| compound | space group | system | method | magnetization M [Bohr magnetons per atom] |
|---|---|---|---|---|
| MgVI4 | R-3m | +3.6% uniaxial strain along [11-20] | r2SCAN+SOC | 0.50 |
| SmAs₂O₄Br | P4/mmm | - | HSE06 | 0.62 |